Calculated properties

At the MS1 level, a neutral tin vacancy (V_Sn) (site 5 of 6) in Sn3Si2 in Cm (Si-rich environment, 30 atoms per supercell) (remark: doubtful: it includes the strain energy of another functional's geometry) shows a formation energy of 1.41 eV.
At the DFT (PBEsol) level, InYBi2O6 in Pc shows a median energy of the optical transitions of 5.952 eV and an energy of mixing from BiInO3 and BiYO3 in the Pna21 structure of 4.355 meV/atom.
At the DFT (PBEsol) level, a TaCs2Br6(110) slab in Fm-3m (11.3-Å-thick slab) shows a surface energy of 0.10 J/m2.
At the hybrid DFT (HSE06) level, the (11-20) surface of Sc4C2SSe in P-6m2 (3.4 Å film) shows a calculated smallest direct gap of 2.260 eV.
According to MGGAC, a sheet of WSTe in R3m (4 layers) has a hole mass (harmonic mean over directions) of 0.616 m_e.
According to DFT (LDA), a neutral germanium vacancy (Vac_Ge) (next to 3 Ge, 2 Si, 2 Ti and 3 V) in VTi3Ge4Si4 in C2 (supercell size: 36 atoms, reference: pure elements) (remark: doubtful: it includes the strain energy of another functional's geometry) has a formation energy of 2.03 eV.
According to DFT (LDA), a BiInS2(010) slab in P21/m (11.1-Å-thick slab) has an electron affinity of 4.93 eV.
According to hybrid DFT (HSE06), Cu3CaSiGe3O12 in R-3 has a bulk modulus of 247 GPa.